Calculated properties

Compound & Case & Theory & Remark & Thermochemical onset at 0 K [eV] \\
\hline
dissociative electron attachment to gas-phase SiCl$_2$(OH$_2$) producing SiCl$_2$⁻ and H$_2$O & - & r²SCAN-D4//ωB97X-D3(BJ) & not checked against measurements & -0.85 \\
gas-phase DEA reaction RuClBr$_3$ + e⁻ → RuBr$_3$⁻ + Cl & - & CCSD(T)//ωB97X-D3(BJ) & not checked against measurements; a large triples correction & -1.35 \\
the gas-phase ion-pair formation e⁻ + N2H4 → NH2⁺ + NH2⁻ + e⁻ & parent molecule: hydrazine & PBE0-D3(BJ)//ωB97X-D3(BJ) & not checked against measurements & 13.26 \\
the gas-phase dissociative ionization e⁻ + AlMe(OH)2 → AlMe(OH) + OH⁺ + 2 e⁻ & - & r²SCAN-D4//ωB97X-D3(BJ) & not checked against measurements & 18.33 \\
gas-phase dissociative ionization e⁻ + SnMe3(CH2SiMe3) → SnMe3 + CH2SiMe3⁺ (rearranged) + 2 e⁻ & - & PBE0-D3(BJ)//ωB97X-D3(BJ) & not checked against measurements & 9.32 \\
gas-phase dissociative ionization e⁻ + SnMeI3 → SnI3⁺ + CH3 + 2 e⁻ & - & ωB97M-V//ωB97X-D3(BJ) & not checked against measurements & 10.39 \\
the gas-phase dissociative ionization e⁻ + Zn(OSiH3) → Zn⁺ + SiH3O + 2 e⁻ & - & CCSD(T)//ωB97X-D3(BJ) & not checked against measurements & 11.59 \\
negative-ion formation pathway Rh(NH$_2$) + e⁻ → NH$_2$⁻ + Rh in the gas phase & - & B2GP-PLYP-D3(BJ)//ωB97X-D3(BJ) & not checked against measurements; a ground state's spin is unsure; an atom's spin-orbit lowering may be too small & 1.84 \\
V(SH)$_2$⁺ + SH⁻ channel in the electron-impact ion-pair dissociation of gas-phase V(SH)$_3$ & - & CCSD(T)//ωB97X-D3(BJ) & not checked against measurements; some of this molecule's thresholds have a large triples correction & 8.72 \\
VI$_2$ + I⁻ channel of DEA to gaseous VI$_3$ & - & r²SCAN-D4//ωB97X-D3(BJ) & not checked against measurements & -0.65 \\
ion-pair production in the gas phase (e + HCO → CO⁺ + H⁻ + e) & - & CCSD(T)//ωB97X-D3(BJ) & not checked against measurements & 13.87 \\
the gas-phase ion-pair formation e⁻ + InFBr2 → InFBr⁺ + Br⁻ + e⁻ & - & r²SCAN-D4//ωB97X-D3(BJ) & not checked against measurements & 8.21 \\
gas-phase dissociative ionization e⁻ + AlH2(NEtMe2) → AlH(NEtMe2)⁺ + H + 2 e⁻ & - & B2GP-PLYP-D3(BJ)//ωB97X-D3(BJ) & not checked against measurements & 8.46 \\
gas-phase ion-pair formation e⁻ + TiCp(OMe) → TiCp⁺ + OCH3⁻ + e⁻ & - & B2GP-PLYP-D3(BJ)//ωB97X-D3(BJ) & not checked against measurements & 9.11 \\
the gas-phase ion-pair formation e⁻ + BH(NHMe)2 → BH(NHMe)⁻ + NHMe⁺ (rearranged) + e⁻ & - & B2GP-PLYP-D3(BJ)//ωB97X-D3(BJ) & not checked against measurements & 11.30 \\
gas-phase electron-impact dissociative ionization e + COBr$_2$ → COBr⁺ + Br + 2e & - & r²SCAN-D4//ωB97X-D3(BJ) & not checked against measurements & 10.91 \\
gas-phase dissociative ionization e⁻ + WO2Me → WO2 + CH3⁺ + 2 e⁻ & - & CCSD(T)//ωB97X-D3(BJ) & not checked against measurements; some of this molecule's thresholds have a large triples correction & 13.08 \\
process SnH$_2$F$_2$(g) + e⁻ → SnH$_2$F(g) + F⁺(g) + 2e⁻ & - & ωB97M-V//ωB97X-D3(BJ) & not checked against measurements & 22.46 \\
gas-phase dissociative electron attachment e⁻ + InMe3(PMe3) → InMe2(PMe3)⁻ + CH3 & - & ωB97M-V//ωB97X-D3(BJ) & not checked against measurements & 2.02 \\
electron-induced dipolar dissociation (DD) of an isolated Al(SH) molecule into Al⁺ and [SH]⁻ & - & ωB97M-V//ωB97X-D3(BJ) & not checked against measurements & 7.37 \\
gas-phase dissociative electron attachment e⁻ + MoO2(OMe) → MoO2 + OCH3⁻ & - & PBE0-D3(BJ)//ωB97X-D3(BJ) & not checked against measurements & 2.91 \\
gas-phase dissociative electron attachment e⁻ + Co(iPr-amd) → Co⁻ + iPr-amd & iPr-amd: N,N'-diisopropylacetamidinato & B2GP-PLYP-D3(BJ)//ωB97X-D3(BJ) & not checked against measurements; spin-contaminated; an electronic state is unsure & 1.79 \\
gas-phase ion-pair formation e⁻ + Rh(NH2)(chd) → Rh(chd)⁺ + NH2⁻ + e⁻ & chd: 1,3-cyclohexadiene & r²SCAN-D4//ωB97X-D3(BJ) & not checked against measurements & 8.85 \\
dissociative attachment of a free electron to an isolated MnS molecule producing Mn and S⁻ & - & B2GP-PLYP-D3(BJ)//ωB97X-D3(BJ) & not checked against measurements & 0.66 \\
gas-phase electron-impact dissociative ionization e + Ir(CO)(PF$_3$) → Ir(PF$_3$)⁺ + CO + 2e & - & ωB97M-V//ωB97X-D3(BJ) & not checked against measurements & 10.11 \\
gas-phase electron-impact dissociative ionization e + TaCl$_5$(CO) → TaCl$_5$⁺ + CO + 2e & - & PBE0-D3(BJ)//ωB97X-D3(BJ) & not checked against measurements & 10.58 \\
the gas-phase dissociative electron attachment e⁻ + SnH2(tBu) → SnH2⁻ + tBu & - & B2GP-PLYP-D3(BJ)//ωB97X-D3(BJ) & not checked against measurements & 0.25 \\
gas-phase ion-pair formation e⁻ + ZnMe(OMe) → Zn(OMe)⁻ + CH3⁺ + e⁻ & - & B2GP-PLYP-D3(BJ)//ωB97X-D3(BJ) & not checked against measurements & 11.31 \\
gas-phase ion-pair formation e⁻ + InCl2(Me-amd) → InCl(Me-amd)⁺ + Cl⁻ + e⁻ & Me-amd: N,N'-dimethylacetamidinato & ωB97M-V//ωB97X-D3(BJ) & not checked against measurements & 6.86 \\
gas-phase electron-impact dissociative ionization e + SnFI → SnI⁺ + F + 2e & - & ωB97M-V//ωB97X-D3(BJ) & not checked against measurements & 11.97 \\
the gas-phase dissociative ionization e⁻ + AlHCl2 → AlCl2⁺ + H + 2 e⁻ & - & B2GP-PLYP-D3(BJ)//ωB97X-D3(BJ) & not checked against measurements & 11.29 \\
gas-phase dissociative electron attachment e⁻ + GeMeBr2 → GeMeBr + Br⁻ & - & B2GP-PLYP-D3(BJ)//ωB97X-D3(BJ) & not checked against measurements & -1.15 \\